DFT (r2SCAN) predicts that O interstitial near the amorphous Al2O3/amorphous InGa3Zn2O8 interface (0.2 Å into the amorphous InGa3Zn2O8 from interface 1, bonded to 1 O at charge +2, bonded to 2 Ga + 2 Zn at charge -2) (remark: one site in one model; shallow levels aren't counted; includes a wider rearrangement of the stack; its depth differs with its charge) has a preferred charge state for a Fermi level at the valence band top of amorphous InGa3Zn2O8 of 2 e and a stable charge q with the Fermi energy at the amorphous InGa3Zn2O8 conduction-band edge of -2 e.